{"formula": "Nb", "sg": "Im-3m", "case": "K migration by the vacancy mechanism, on Nb's site, paired with a vacancy of Nb", "xc": "PBEsol on r2SCAN geometries", "remark": "the same calculation in r2SCAN missed its lab check on differences between solutes", "activation energy of diffusion with equilibrium vacancies [eV]": 2.76, "Q at fixed vacancy concentration [eV]": -0.10}
{"formula": "monoclinic gallium sesquioxide", "case": "F_O–Li_Ga pair, charge +2, spin 3/2, on the Ga site with 4 O at a mean 1.84 Å and the O site with 4 Ga at a mean 2.01 Å, about Cs symmetry, nucleus: Ga with 4 O at 1.82 to 1.89 Å, 3.55 Å from the atom with the most spin, mean of 2 alike", "xc": "DD-PBE0 on HSE06 geometries", "remark": "the ground state is unsure; the isotropic part lacks core polarization", "Fermi contact term for ⁶⁹Ga [MHz]": -25.6, "anisotropic part (A∥ − a_iso)/2 of the ⁶⁹Ga hyperfine interaction [MHz]": 0.41}
{"formula": "Al(C2H5)3 on the Al/Co-terminated (110) surface of CoAl at an initial CH2CHCH2 coverage of 2.2 nm⁻²", "case": "0.91 nm² cell", "xc": "rev-vdW-DF2", "remark": "an adsorbed state may be short-lived", "shortest Al–Co bond length between adsorbate and surface [Å]": 2.71, "shortest adsorbate-surface Al-Al bond length [Å]": 3.12, "largest Al-C bond length inside the adsorbate [Å]": 2.06, "largest C-C bond length inside the adsorbate [Å]": 1.54, "intra-adsorbate C–H bond length [Å]": 1.14}
{"formula": "amorphous In-Ga-Zn oxide (In:Ga:Zn = 4:1:1)", "case": "19 O atoms (those within 4 Å of the defect) at an O vacancy with one H 2.6 Å away (charge -1; as H on metal; the missing O was bonded to 3 In and 1 Zn; the metals nearest to the vacant site are Ga at 1.7 Å, In at 1.7 Å, In at 2.5 Å, In at 2.9 Å and Zn at 3.2 Å)", "xc": "DFT-r2SCAN", "remark": "not checked against measurements; a learned potential made the glass; metals trap two of the electrons, and in HSE06 such forms are almost never as stable as charge +1; without the cell's charged background, about 0.2 eV higher per unit of positive charge", "average O 1s XPS binding-energy shift (initial-state approximation, referenced to the same atoms without the defect) [eV]": -0.06}
{"formula": "substitutional C on an O site near the amorphous HfO2/amorphous In2O3 interface", "case": "6.4 Å into the amorphous In2O3 from interface 1", "xc": "DFT-HSE06", "remark": "one site in one model; one charge is only metastable; includes a wider rearrangement of the stack; an unsure charge correction; its depth differs with its charge; this method missed its lab check", "+6/+5 trap level above the valence band edge of amorphous In2O3 [eV]": 5.41, "+6/+4 trap level above the valence band edge of amorphous In2O3 [eV]": 3.34}
{"formula": "first transition state (TS1) for OH⁻ attack on Ge(OH)3-OGe(OH)3 (a cluster representing GeO2) leading to Ge–O bond rupture in water", "case": "no further explicit waters, etchant at 1 mol/L, associative path; at this point: Ge-O forms and H transfer", "xc": "B3LYP-D4/C-PCM", "length of the Ge–O bond to the leaving group [Å]": 1.794, "modulus of the imaginary frequency ωi [cm⁻¹]": 231, "d(Ge–O) of the forming bond [Å]": 2.153, "∠(forming bond, bond to LG) [°]": 87}
{"formula": "amorphous indium-zinc oxide (2:1 In:Zn)", "case": "In atom (bonded to 6 O; to 5 O without the defect; 3.87 Å from the defect) at interstitial H (charge -1; as H on metal; nearest metals In at 1.9 Å, In at 1.9 Å, In at 2.5 Å, In at 3.1 Å and In at 3.4 Å)", "xc": "DFT-r2SCAN", "remark": "not checked against measurements; a learned potential made the glass; the structure isn't a minimum in HSE06; usually not the lowest form at this charge; includes a lasting rearrangement of the glass; without the cell's charged background, about 0.2 eV higher per unit of positive charge; with the core hole its sign may differ", "ΔEB(In 1s, initial state) with respect to the pristine-film In average [eV]": -0.17, "In 1s BE shift (initial state only, same atom, defective minus pristine) [eV]": -0.67}
{"formula": "amorphous multicomponent oxide with In, Ga and Zn cations in a mole ratio of 2:1:2", "case": "O atom (bonded to 3 In and 1 Zn at 1.97 to 2.23 Å), defect-free, quenched sample 6", "xc": "r2SCAN with semicore states", "remark": "such values missed their lab check; a learned potential made the glass; the sign means little, as η is near 1", "¹⁷O quadrupole coupling constant (C_Q) [MHz]": -1.83}
{"formula": "interstitial oxygen near the interface between SiO2 and Si(111)", "case": "6.2 Å into the amorphous SiO2 from interface 1, bonded to 2 Si at charge 0, bonded to 2 Si at charge -2, Fermi level at the VBM of Si, against O2 molecules", "xc": "HISS", "remark": "one site in one model; includes a wider rearrangement of the stack; not converged with the cell's size; its depth differs with its charge; not checked against measurements", "E^f (q = -2) [eV]": 2.78}
{"formula": "hydroxylated MgO(111) surface with 13.1 bridging OH groups per nm²", "case": "O atom (in C5H5MgO3; bonded to C and O; one of 2 alike) of the adsorbed product of the step O-Mg(C5H5)* + O3 → O-Mg(C5H5O3)* (earlier: MgCp2 binds at O-H and loses Cp as CpH), coverage 1.09 per nm²", "xc": "r2SCAN on r2SCAN+rVV10 geometries", "remark": "the product may have lower forms; less sure, as electrons probably drifted into a level that the hole pulls down", "QTAIM charge of O in the presence of the core hole, including the hole's charge [e]": -0.31, "extra electrons in the adsorbate's Bader volumes with the core hole relative to the ground state (overestimate of charge transfer)": 0.09}
{"formula": "ferroelectric orthorhombic hafnium(IV) oxide", "case": "Al_Hf–La_Hf pair, in its lowest form at each charge", "xc": "DFT-r2SCAN", "remark": "not checked against measurements", "charge-state -2 relaxation volume, Fermi level pinned to the valence band edge [Å³]": 10.1, "defect relaxation volume in charge state -2 at EF = E_CBM [Å³]": 6.6, "dE_f/dε_∥ ((001) biaxial strain, tension positive, charge state -2, EF = E_VBM) [meV/%]": -167, "∂E_form/∂ε for [100] uniaxial loading with free lateral relaxation, tensile strain positive, charge -2, Fermi energy at the VBM [meV/%]": -8}
{"formula": "wurtzite AlN", "sg": "P63mc", "case": "Si on Al's site next to interstitial N, charge +1, spin 1/2, about Cs symmetry, nucleus: Al with 4 N at 1.87 to 1.89 Å, 4.21 Å from the atom with the most spin, mean of 2 alike", "xc": "DFT-HSE06", "remark": "the isotropic part lacks core polarization", "²⁷Al Fermi contact coupling A_iso [MHz]": 3.70, "²⁷Al anisotropic hyperfine constant b (A∥ = a + 2b) [MHz]": 0.50}